* Sc3Rh4Si4 (space group No. 71): r2SCAN shear modulus 79.5 GPa, Young's modulus 206 GPa, Poisson ratio 0.30, density 6.40 g/cm³, hydrostatic bulk modulus 170 GPa, universal anisotropy index 0.25
* Cu3Ag (space group No. 2): r2SCAN shear modulus 36.3 GPa, Young's modulus 100 GPa, Poisson ratio 0.38, density 9.56 g/cm³, hydrostatic bulk modulus 141 GPa, universal anisotropy index 3.3
* Ba3ZnIr2O9 (space group P63/mmc): r2SCAN shear modulus 48.9 GPa, Young's modulus 130 GPa, Poisson ratio 0.33, density 8.16 g/cm³, hydrostatic bulk modulus 124 GPa, universal anisotropy index 0.50
* CaNi2SiP (space group P4/nmm): r2SCAN shear modulus 69.8 GPa, Young's modulus 178 GPa, Poisson ratio 0.27, density 5.01 g/cm³, hydrostatic bulk modulus 131 GPa, universal anisotropy index 0.32
* Ca2Ru2O7 (space group No. 46): r2SCAN shear modulus 88.0 GPa, Young's modulus 223 GPa, Poisson ratio 0.27, density 4.91 g/cm³, hydrostatic bulk modulus 156 GPa, universal anisotropy index 0.17
* PdPtAl3 (space group No. 156): r2SCAN shear modulus 80.0 GPa, Young's modulus 205 GPa, Poisson ratio 0.28, density 7.98 g/cm³, hydrostatic bulk modulus 154 GPa, universal anisotropy index 0.10
* SrNiCuGe (space group No. 160): r2SCAN shear modulus 32.7 GPa, Young's modulus 85.4 GPa, Poisson ratio 0.31, density 5.96 g/cm³, hydrostatic bulk modulus 69.6 GPa, universal anisotropy index 2.8
* MnScInS4 (space group No. 74): r2SCAN shear modulus 27.7 GPa, Young's modulus 74.1 GPa, Poisson ratio 0.34, density 3.73 g/cm³, hydrostatic bulk modulus 76.5 GPa, universal anisotropy index 0.86
* Y2TiPd3Ga4 (space group No. 115): r2SCAN shear modulus 22.9 GPa, Young's modulus 64.2 GPa, Poisson ratio 0.40, density 7.36 g/cm³, hydrostatic bulk modulus 111 GPa, universal anisotropy index 2.1
* Na2ZnU2(C2O4)6·4H2O (space group No. 2): r²SCAN+U shear modulus 20.0 GPa, Young's modulus 51.8 GPa, Poisson ratio 0.30, density 3.37 g/cm³, hydrostatic bulk modulus 40.6 GPa, universal anisotropy index 1.7
* Pt5SnP (space group No. 123): r2SCAN shear modulus 41.5 GPa, Young's modulus 117 GPa, Poisson ratio 0.41, density 16.8 g/cm³, hydrostatic bulk modulus 219 GPa, universal anisotropy index 4.2
* C18H10Cl8CuF4N2S2 (space group P-1): r²SCAN+rVV10 shear modulus 6.4 GPa, Young's modulus 16.6 GPa, Poisson ratio 0.29, density 1.97 g/cm³, hydrostatic bulk modulus 12.3 GPa, universal anisotropy index 1.2